Formula  Functional  Remark  Result
P63/mmc GaSe(0001) on Fd-3m Si(100), fit 3  r2SCAN+rVV10  -  ideal work of separation (W_sep) 0.225 J m⁻²; shortest interfacial contact distance 2.86 Å; interfacial dipole energy -0.554 eV
spinel ZnRh2O4(100)/cubic perovskite RbCaF3(100)  r2SCAN+rVV10  -  ideal work of separation (W_sep) 1.07 J m⁻²; shortest interfacial contact distance 2.04 Å; interfacial dipole energy 0.687 eV
tetragonal AlInAs2(100) [zincblende (110)]/cuprite Cu2O(110)  r2SCAN+rVV10  -  ideal work of separation (W_sep) 1.66 J m⁻²; shortest interfacial contact distance 1.75 Å; interfacial dipole energy 0.652 eV
Pnma Pt3Ge2(100) on Pna21 MgGeN2(100)  r2SCAN+rVV10  this method failed a lab check: work of separation  ideal work of separation (W_sep) 2.08 J m⁻²